DFT results

formula & space group & system & functional & remark & result \\
\hline
Sn2Se3Te & Pm & Ge substituting for Sn (next to 5 Se and 1 Te), 1 in 8 & HSEsol & - & calculated max. energy gap near E$_{F}$ 0.209 eV; calculated energy gap between occupied and unoccupied states 0.209 eV \\
CaAgF4 & I41/a & (110) surface, 8.1 Å film & r²SCAN & doubtful: the cells may differ in a second way, such as a distortion that only some of them made, so their differences needn't come from the stated change & surface energy γ 0.45 J/m2 \\
CaZn$_{11}$ & I4$_{1}$/amd, no. 141 & Ag$_\text{Zn}$ defect (site 1 of 3), 1 in 22 & HSE & - & DOS within ~0.4 eV of E$_{F}$ 0.185 states/eV per atom \\
CaMnSb2 & P4/nmm & (100) surface, 6.4 Å film & r²SCAN & not the ground state & work function Φ 3.71 eV \\
BiInF$_{6}$ & R-3, no. 148 & - & PET-MAD-S 1.6 (machine-learned potential) & doubtful: it relaxed to a cell whose proportions differ from the given one's by over 8% & bulk modulus K 17 GPa \\
CoPt$_{2}$Cu$_{2}$(10-11) slab & R-3m, no. 166 & 4.6 Å film & GGA-PBEsol & - & calculated band-gap energy 0.00 eV \\
YbBi2O4I & P4/mmm & N substituting for O, 1 in 16 & r²SCAN & doubtful: two programs disagree under PBEsol & substitution energy 4.84 eV \\
Au$_{3}$Cu$_{7}$ & C2/m, no. 12 & - & r2SCAN-L & doubtful: it includes the strain energy of another functional's geometry & ΔH$_{f}$ -0.01 eV atom⁻¹ \\